Calculated properties

compound & space group & functional & remark & enthalpy of mixing ΔH$_{mix}$ from the Fd$\bar{3}$m end members SiO$_{2}$ and SnO$_{2}$ [meV per atom] \\
\hline
Sn$_{3}$SiO$_{8}$ & P$\bar{4}$m2, #115 & DFT-r2SCAN & doubtful: the cell and its end members may not have kept one structure & 26.85 \\
SnSi$_{3}$O$_{8}$ & P$\bar{4}$m2, #115 & DFT-PBEsol & doubtful: the cell and its end members may not have kept one structure & 31.12 \\
SnSiO$_{4}$ & F$\bar{4}$3m, #216 & rigid-ion Morse (force field) & - & 13.65 \\